MoNb₅Sb₂ [P4₂/mcm, No. 132] was studied in the RPA on a reaction (on r2SCAN's orbitals), where its RPA energy released on H₂ uptake equals 0.27 eV per molecule.
Within RPA, on the same equation, A15 IrNb₃ (reaction: uptake_H2) is found to have a RPA energy released on H₂ uptake of 0.34 eV per molecule.